DFT results

Within r2SCAN ΔSCF on r2SCAN+rVV10 geometries, an I atom (bonded to 3 Ru of the surface; one of 3 alike) of reacted SiI4 (split into ISi (on O and Ru) and 3 × I (on Ru)) on 0.25 ML O(hcp)/Ru(0001)-(2×2) (coverage 0.99 per nm²) (remark: its lab check passed, but had no case like this; other products may be lower) is found to have a BE(I 3d5/2) relative to the Fermi edge with single-line experimental calibration of 619.67 eV.
Within HSE06 ΔSCF on r2SCAN+rVV10 geometries, an I atom (bonded to Ti; accepting an H bond from O; one of 3 alike) of intact adsorbed TiI4 on amorphous Al2O3 bearing 7.2 OH groups per square nanometer (coverage 0.90 per nm²) (remark: its lab check passed, but had no case like this; one small patch, and a learned potential made the glass; the surface is metastable, as it has a lower form; partly dissociated, with a bond stretched by over 18%; a bond of the surface opens) is found to have an I 3d5/2 BE (vs. E_vac of the adsorbate-free surface, one-point calibration to experiment) of 623.93 eV.
An I atom (in HfI3; bonded to Hf; one of 3 alike) of the adsorbed product of the step Si-H* + HfI4 → Si-HfI3* + HI on H/Si(100)-(2×1) (1 ML, one H per dimer atom) (coverage 0.85 per nm²) was studied in PBEsol ΔSCF on r2SCAN+rVV10 geometries (remark: its lab check passed, but had no case like this; the product may have lower forms), where its I 3d5/2 BE (vs. E_vac of the adsorbate-free surface, one-point calibration to experiment) equals 624.99 eV.
An I atom (in HfI3; bonded to Hf; one of 3 alike) of reacted HfI4 (split into HfI3 (on O) and I (on Si)) on CH3-functionalized a-SiO2 with 4.1 Si-CH3 sites per nm² (coverage 0.69 per nm²) was studied in r2SCAN ΔSCF on r2SCAN+rVV10 geometries (remark: its lab check passed, but had no case like this; one small patch, and a learned potential made the glass; other products may be lower), where its I 3d5/2 BE (vs. E_vac of the adsorbate-free surface, one-point calibration to experiment) equals 625.05 eV.